Calculated properties

tetragonal PbSi4Ge5 [#119] | PBE | ΔH_f 0.12 eV/atom
tetragonal PbSn4Te5 [#139], +2% isotropic strain within the (100) plane | rSCAN | computed smallest valence-to-conduction band gap at the same k-point 0.290 eV